[DFT (PBEsol)] zinc blende Al0.83Sc0.17N with Lu on 8.33% of the cation sites, stress-free, one quasi-random Al36Sc8Lu4N48 cell (remark: not checked against measurements): energy difference from the wurtzite phase, E − E_wurtzite = 86.0 meV per formula unit
[rev-vdW-DF2] substitutional Ru at a top-layer Si site of the Si-terminated PtSi(011) surface, axes b < a < c, Ru relaxes off the site (remark: this method missed its lab check on pure metals): formation energy of substitutional Ru on the Si site (referenced to the elemental solids) = 2.36 eV, segregation energy E_seg with respect to the same type of site at a depth of 5.1 Å (negative if this site is favoured) = -0.37 eV
[DD-r2SCAN] 4H-SiC (space group P63mc), Hg on Si's site, on the hexagonal site of Si, net spin 3 μB at charge +1 and 2 μB at charge 0 (remark: such values missed their lab check): vertical photoluminescence energy for electron capture at charge +1 = 2.50 eV, vertical absorption energy for exciting an electron from the defect at charge 0 to the conduction band = 3.06 eV, vertical optical emission energy, defect to valence band, charge 0 before capture = 0.44 eV, vertical optical ionization energy, hole to the valence band, initial charge state +1 = 1.00 eV
[LDA on r2SCAN+rVV10 geometries] a free-standing (101) film of 5 cation layers cut from anatase (I41/amd) TiO2, bare (remark: not checked against measurements; these methods wrongly put other TiO2 phases below rutile): energy difference ΔE relative to the bulk tetragonal rutile (P42/mnm) phase = 155.5 meV per cation, E_rel of the parent bulk (ref. bulk rutile, P42/mnm) = -35.8 meV per cation
[rev-vdW-DF2] CO adlayer on the Si-terminated Mo5Si3(110) surface, 1.01 nm² cell (remark: a forced packing, past saturation): work function at a coverage of 12.9 per nm² = 6.36 eV, q_Bader per adsorbate (average, 12.9 nm⁻²) = -0.52 e, work function at a coverage of 14.9 per nm² = 6.41 eV, q_Bader per adsorbate (average, 14.9 nm⁻²) = -0.53 e
[r2SCAN+rVV10] a-SiO2 after densification, one CO2 molecule, at one cell's lowest site, centred 2.66 Å from the nearest atom of the undisturbed glass, closest contact C to O 2.73 Å, at rest (remark: the glass is a bond-switching model): highest harmonic normal-mode frequency of the gas species with the glass network fixed = 2410 cm-1, 2nd highest harmonic vibrational wavenumber of the guest in the rigid glass = 1350 cm-1, 3rd highest guest harmonic frequency in the frozen-host approximation = 640 cm-1, ω_harm of the guest (4th highest mode, fixed host) = 630 cm-1, ω_harm of the guest (5th highest mode, fixed host) = 200 cm-1, ω_harm of the guest (6th highest mode, fixed host) = 120 cm-1
[rev-vdW-DF2] uncoated TiN(100) substrate, ordered monolayer of the phosphonic acid C18H39O3P (R-PO(OH)2 → RPO3* + H2, R = octadecyl), 3.2 molecules per nm², 2 per cell (remark: this kind of calculation missed its lab check; such tilts were far too large): average inclination of the tails to the substrate normal = 55 °
[r2SCAN+rVV10] H-covered Si(111) with one adatom bound to each topmost Si, etch step (*Si)GeH2(OH) → *SiH + GeH(OH)(g) (GeH(OH) leaving), 1.15 nm² cell (remark: not checked against measurements): reaction energy (to the adsorbed products, before desorption) = 1.10 eV